Computed values

Q: What does PBEsol on HSE06 geometries give for Rh on Zn's site in wurtzite ZnO (P63mc) (charge 0, spin 3/2, about C3v symmetry)?
A: The net spin on all the O atoms is 0.75 electrons, the net spin on all the Rh atoms is 2.13 electrons and the net spin on all the Zn atoms is 0.12 electrons.